Computed values

| formula | space group | system | method | remark | result |
|---|---|---|---|---|---|
| ZrSiO4 | I41/amd | Ir on Si's site | r²SCAN | the spin is unsure | number of unpaired spins in charge state -5 0.0; m$_{loc}$(Ir), q = +3, PAW-sphere projection 0.77 μ_B; m$_{loc}$(Ir), q = +2, PAW-sphere projection 0.43 μ_B; m$_{loc}$(Ir), q = 0, PAW-sphere projection 0.64 μ_B; m$_{loc}$(Ir), q = -2, PAW-sphere projection 0.72 μ_B; m$_{loc}$(Ir), q = -4, PAW-sphere projection 0.76 μ_B |
| antipolar Pbca phase of HfO$_{2}$ with La and Ta substituted on 6.25% and 6.25% of the cation sites, respectively | - | clamped to the polar phase's (001) plane at -2% biaxial strain, in its own lowest orientation, one quasi-random Hf28La2Ta2O64 cell | LDA | not checked against measurements | energy difference from the polar Pca2_1 film, E − E$_{film}$(Pca2_1) -47.8 meV per formula unit |
| Si$_{3}$H$_{8}$ adsorbed on the mixed nickel/silicon-terminated (111) face of NiSi already covered with 6.9 chlorine atoms per square nanometer | - | 1.16 nm² cell | rev-vdW-DF2 | this method missed its lab check on clean surfaces; an adsorbed state may be short-lived | adsorption energy ΔE$_{ads}$ (exothermic negative) -0.56 eV |
| reaction of the SiGe model cluster SiH(OH)$_{2}$-GeH$_{3}$ with HF$_{2}$⁻ and NH$_{4}$⁺ in water that breaks the Si–Ge bond | - | 3 further explicit waters, etchant at 1 mol/L, its parts already together, associative path | B3LYP-D4/C-PCM | this method missed its lab check; ωB97M-V's barriers for Ge and SiGe are far above those from measured etch rates | ΔG(lower → upper point) at T = 25 °C using the barrier-determining pair from ωB97M-V 55.8 kJ/mol |
| wurtzite ZnO | - | Os at the Zn position (Os$_{Zn}$), charge +3, spin 1/2, about Cs symmetry, nucleus: O with 3 Zn at 1.97 to 2.00 Å and 1 Os at 2.07 Å, 2.07 Å from the atom with the most spin | DD-PBE0 on HSE06 geometries | - | isotropic hyperfine parameter a for ¹⁷O 2.40 MHz; A$_{dip}$(¹⁷O) (A∥ = A$_{iso}$ + 2A_dip) -2.59 MHz; ¹⁷O quadrupolar coupling constant C$_{Q}$ -2.35 MHz; spin density integrated over the atom's Voronoi cell 0.015 electrons |
| hydroxylated α-cristobalite SiO$_{2}$(101) with 4.9 single silanols per nm² | - | reaction O-AlEt2* + OH → O-AlEt(OH)* + Et (ligand's substitution by a radical; following O-H* + AlEt3 → O-AlEt2* + C2H6; the grafted Al is bonded to one O and one OH of the surface), 1.63 nm² cell | ωB97M-V//r²SCAN+rVV10 | not checked against measurements; the surface has already gained unpaired spins | pre-reaction adsorption energy, negative when bound -2.44 eV |
| C | Fd$\bar{3}$m | substitutional Co atom (Co$_{C}$), net spin 2 μB at charge -1 and 3 μB at charge -2 | HISS + one-dimensional multiphonon theory with HSE06 coupling | other routes probably dominate; such values missed their lab check badly, and real capture can be far faster | σ$_{n}$ (direct multiphonon, 300 K, q = -1) 1.6e-24 cm² |
| amorphous InGaZnO$_{4}$ quenched at 270 K/ps | - | In atom (with a share of the trapped electrons; neighbours O at 2.08, 2.10 and 2.23 Å; nearest metal Zn at 2.66 Å; 1.57 Å from the defect) at an O vacancy with one H 3.5 Å away (charge -1; as H on metal; the missing O was bonded to 1 In and 3 Zn; the metals nearest to the vacant site are In at 1.6 Å, In at 1.8 Å, Zn at 2.0 Å, Zn at 3.6 Å and In at 3.9 Å) | r²SCAN | not checked against measurements; a learned potential made the glass; metals trap two of the electrons, and in HSE06 such forms are almost never as stable as charge +1; includes a lasting rearrangement of the glass; without the cell's charged background, about 0.2 eV higher per unit of positive charge; with the core hole its sign may differ | initial-state In 1s core-level binding energy shift relative to the In average in the defect-free film 0.93 eV; initial-state In 1s core-level binding energy shift relative to the same atom in the defect-free structure 0.83 eV |
| aqueous-phase [Rh(C$_{2}$O$_{4}$)(H$_{2}$O)$_{4}$]+ | - | octahedral, singlet, ligand bound by 2 carboxyl O; ligand, in any protonation state: oxalate | ωB97M-V/SMD//B3LYP-D4 with no outer waters | - | Rh–ligand Wiberg bond order (carboxyl O donor) 0.47; Rh–O$_{w}$ Wiberg bond index (min) 0.29; max Wiberg BO for Rh–aqua bonds 0.35 |
| amorphous In-Ga-Zn-O (In:Ga:Zn = 3:1:2) | - | O atom (bonded to 3 In; 2.47 Å from the defect) at an O vacancy (charge 0; the missing O was bonded to 3 In and 1 Ga; nearest metals In at 1.5 Å, Ga at 1.8 Å, In at 2.3 Å, In at 2.4 Å and Zn at 3.0 Å) | r²SCAN | not checked against measurements; a learned potential made the glass; it may ionize in a larger cell; with the core hole its sign may differ | initial-state O 1s core-level binding energy shift relative to the O average in the defect-free film -0.12 eV; initial-state O 1s core-level binding energy shift relative to the same atom in the defect-free structure 0.24 eV |
| interstitial O near SiO$_{2}$ on Si-strained Si$_{0.5}$Ge$_{0.5}$(001) | - | 0.1 Å into the Si0.5Ge0.5 from interface 1, bonded to 2 Si at charge 0, bonded to 2 Si at charge -2 | r²SCAN | one site in one model; a metastable level in HSE06; its rebonding leaves an atom further out short of a bond; the same calculation in HSE06 missed its lab check | -1/-2 CTL relative to the Si$_{0.5}$Ge$_{0.5}$ VBM 0.22 eV |
| AlN | F$\bar{4}$3m | Be_Al at the (111) intrinsic stacking fault, charge -1 | r²SCAN (VASP) | not checked against measurements; uncertain by about 0.02 eV from the potential step across the fault | dopant segregation energy at the site closest to the fault plane, taken from the side of the polar fault with the lower dopant energy, negative values meaning segregation is favored 0.235 eV; dopant segregation energy at the most favorable site near the fault, taken from the side of the polar fault with the lower dopant energy, negative values meaning segregation is favored -0.001 eV |
| beta-Si3N4 | P63/m | C on Si's site next to C on Si's site, net spin 0 μB at charge 0 and 1 μB at charge -1, in a metastable form at charge 0 | HSE06 + one-dimensional multiphonon theory | one charge is never the lowest (negative U); the pair isn't bound at some charges; other routes probably dominate; such values missed their lab check badly, and real capture can be far faster | σ$_{p}$(T = 150 K) for direct multiphonon capture of a hole at a defect of charge -1 2.5e-20 cm²; σ$_{p}$(T = 450 K) for direct multiphonon capture of a hole at a defect of charge -1 3.2e-20 cm²; nonradiative hole capture coefficient at 300 K, direct multiphonon emission, for a centre initially in charge state -1 2.3e-13 cm³/s; E$_{a}$ of the hole-capture cross-section σ$_{p}$(T) around 300 K (initial charge state q = -1) 0.01 eV |
| amorphous In-Ga-Zn-O (In:Ga:Zn = 2:1:3) | - | In atom (neighbours O at 2.09, 2.14, 2.18, 2.19, 2.20 and 2.39 Å; nearest metal Zn at 2.95 Å), defect-free, quenched sample 5 | HSE06 ΔSCF on r²SCAN geometries | not checked against measurements; a learned potential made the glass | In 3d core-level shift (CLS) from the mean In binding energy in the pristine film -0.03 eV |
| product complex of the gas-phase silylation Sn(N(CH$_{3}$)$_{2}$)4 + SiH$_{4}$ → Sn(N(CH$_{3}$)$_{2}$)3(SiH$_{3}$) + HN(CH$_{3}$)$_{2}$ | - | singlet | ωB97X-D3(BJ) | - | entropy minus the summed entropies of the isolated reactants, all at 1 bar and 298 K -120.4 J/(mol K); net Hirshfeld charge on the first reactant moiety -0.07 e |
| wurtzite GaN | P63mc | In on Ga's site next to Mg on Ga's site, charge 0, spin 1/2, about C1 symmetry, nucleus: In with 4 N at 2.07 to 2.13 Å, part of the defect, 4.6 Å from the atom with the most spin | PBEsol on HSE06 geometries | may not be the lowest state of this charge; the cell is far too small for this state; not a gapped ground state in this method; sensitive to the k-mesh; the isotropic part lacks core polarization | ¹¹⁵In isotropic hyperfine constant -27.8 MHz; ¹¹⁵In dipolar hyperfine coupling T (A∥ = A$_{iso}$ + 2T) 1.99 MHz |
| c-CCH(O)CH$_{2}$CH$_{2}$CCHCHCH$_{2}$/Rh(100) | - | - | optB88-vdW//rev-vdW-DF2 | the same calculation in rev-vdW-DF2 missed its lab check | ΔE$_{f}$ (vs. H$_{2}$O(g), CH$_{4}$(g), H$_{2}$(g)) 6.50 eV |
| the gas-phase protolysis SiH(CH3)3 + CH3C(O)OH → SiH(CH3)2(OC(CH3)(O)) + CH4 | - | - | transition-state theory with Eckart tunneling on ωB97M-V//ωB97X-D3(BJ) | this method missed its lab check on rates | log10 P$_{rxn}$ (per collision, T = 100 °C, high-pressure limit) -27.0; log10 P$_{rxn}$ (per collision, T = 200 °C, high-pressure limit) -22.6; log10 P$_{rxn}$ (per collision, T = 300 °C, high-pressure limit) -19.7; log10 P$_{rxn}$ (per collision, T = 400 °C, high-pressure limit) -17.7 |
| a-In-Ga-O (cation ratio In:Ga = 1:5) | - | O atom (bonded to 3 Ga; 3.26 Å from the defect) at an O vacancy holding one H (charge +1; as H on metal; the missing O was bonded to 1 In and 2 Ga; nearest metals Ga at 2.0 Å, In at 2.1 Å, Ga at 3.0 Å, Ga at 3.1 Å and Ga at 3.6 Å) | HSE06 on r²SCAN geometries | such values missed their lab check; a learned potential made the glass | ¹⁷O QCC (C_Q) 5.72 MHz |
| formation of 2 H* from surface-bound H$_{2}$ on the (211) facet of Ir with an adlayer of 2.2 acetylacetonate ligands per nm² | - | 1.82 nm² cell, acac: acetylacetonate | RPBE//rev-vdW-DF2 | not checked against measurements; it may split as it lands | reaction energy E$_{rxn}$, non-interacting separate adsorbates -0.60 eV |
| H$_{2}$* → 2 H* on aluminum/cobalt-terminated CoAl(110) precovered with 3.3 N(CH$_{3}$)$_{2}$* per square nanometre | - | 0.91 nm² cell | optB88-vdW//rev-vdW-DF2 | the same calculation in rev-vdW-DF2 missed its lab check on clean surfaces' barriers; the saddle is mainly another motion than the bond's breaking; the clean surface's value is doubtful | difference in gas-referenced transition-state energy between the covered and clean surfaces (covered − clean) 0.01 eV |
| amorphous In-Zn oxide (In:Zn = 2:1) | - | In atom (bonded to 5 O; to 6 O without the defect; 2.43 Å from the defect) at an O vacancy holding two H (charge 0; as two H on metals; the missing O was bonded to 4 In; nearest metals In at 1.9 Å, In at 2.1 Å, In at 2.4 Å, In at 2.6 Å and In at 3.4 Å) | r²SCAN | such values missed their lab check, which had only other elements; a learned potential made the glass | quadrupole coupling constant C_Q of ¹¹⁵In 262 MHz; electric field gradient asymmetry parameter 0.26 |
| Cu(hfac)(vtms) adsorbed on Al/Cu-terminated η2-CuAl(001) (axes b < c < a) | - | hfac: hexafluoroacetylacetonate, vtms: vinyltrimethylsilane, SiC5H12 | RPBE//rev-vdW-DF2 | the same calculation in rev-vdW-DF2 missed its lab check | adsorption energy ΔE$_{ads}$ (exothermic negative) -1.26 eV; formation energy, reference states Cu(s), CH$_{4}$(g), SiH$_{4}$(g), H$_{2}$O(g), HF(g) and H$_{2}$(g) 13.87 eV |
| Mo | Im$\bar{3}$m | substitutional Ti-P pair (both on Mo sites), 108-site supercell | PBEsol on rescaled r²SCAN geometries | the same calculation in r2SCAN missed its lab check on indium's pairs in Cu and Ag | maximum binding energy among the configurations examined (attraction positive) 0.019 eV |
| a-In-Zn-O (cation ratio In:Zn = 1:5) | - | Zn atom (bonded to 4 O; 2.44 Å from the defect) at an O vacancy holding two H (charge +2; as one H on metal and a hydroxyl; the missing O was bonded to 4 Zn; nearest metals Zn at 1.9 Å, Zn at 2.0 Å, Zn at 2.2 Å, Zn at 2.4 Å and Zn at 2.7 Å) | r²SCAN | not checked against measurements; a learned potential made the glass; without the cell's charged background, about 0.2 eV higher per unit of positive charge; with the core hole its sign may differ | initial-state Zn 1s core-level binding energy shift relative to the Zn average in the defect-free film 0.39 eV; initial-state Zn 1s core-level binding energy shift relative to the same atom in the defect-free structure 0.42 eV |
| monoclinic HfO2 | P21/c | Sr on Hf's site next to Ta on Hf's site, charge -2, spin 1/2, about C1 symmetry, nucleus: O with 1 Ta at 2.04 Å and 2 Hf at 2.06 to 2.12 Å, 2.04 Å from the atom with the most spin | PBEsol on HSE06 geometries | - | isotropic hyperfine parameter a for ¹⁷O 3.44 MHz; A$_{dip}$(¹⁷O) (A∥ = A$_{iso}$ + 2A_dip) -2.97 MHz; spin density integrated over the atom's Voronoi cell 0.038 electrons |
| SiHCl$_{3}$ on the Co/Si-terminated (100) surface of CoSi at an initial PF$_{3}$ coverage of 4.3 nm⁻² | - | 1.17 nm² cell | rev-vdW-DF2 | this method missed its lab check on clean surfaces; an adsorbed state may be short-lived | adsorption energy ΔE$_{ads}$ (exothermic negative) -0.65 eV |
| Y_Ti substitutional defect in amorphous Ti$_{42}$Si$_{8}$N$_{50}$ | - | mean over sites | r²SCAN | not checked against measurements; a learned potential made the glass; some hops don't start from their lowest state; sites were chosen for an easy hop of the host's atom | ΔE‡ for the hop into a neighboring Ti vacancy 0.44 eV |
| W | Im$\bar{3}$m | ordered substitutional alloy with Os occupying 1/16 of the W sites, neutral W15Os cell of symmetry Pm-3m, in tension along [100], other stresses relaxed | r²SCAN | - | transverse strain perpendicular to the loading direction and to [010] at 15% tensile strain -4.7 % |
| (2×1)-reconstructed Si(001) slab with the remaining surface sites capped by Cl atoms | - | reaction SnCl2(g) → SnCl2* (addition to dangling bonds; the Sn atom bridges the two sites) at the two atoms of one dimer (bare Ge and bare Ge), 2.36 nm² cell | HSE06-D3(BJ)//r²SCAN+rVV10 with a ωB97M-V cluster correction | not checked against measurements; one of the step's bonds has already formed | reactant E$_{ad}$ (negative for exothermic adsorption) -0.88 eV |
| BN | F-43m | interstitial K, in the lowest form on its migration path | HSE06 | a rival form or path lies close; not checked against measurements | lowest eigenvalue of the elastic dipole tensor in charge state +1, with the Fermi level at the VBM (positive for lattice expansion) 20.0 eV; intermediate principal component of the defect elastic dipole in charge state +1, Fermi energy at the valence-band maximum, positive for a defect that expands the host 20.0 eV; maximum principal elastic dipole, charge +1, E$_{F}$ − E$_{VBM}$ = 0 (positive for expansion) 101.3 eV |
| amorphous Ga2O3 | - | O atom (bonded to 3 Ga; 3.77 Å from the defect) at interstitial H (charge -1; as a hydroxyl; nearest metals Ga at 2.4 Å, Ga at 2.4 Å, Ga at 2.5 Å, Ga at 3.0 Å and Ga at 3.2 Å) | HSE06 on r²SCAN geometries | such values missed their lab check; a learned potential made the glass; metals trap two of the electrons | ¹⁷O QCC (C_Q) 4.53 MHz |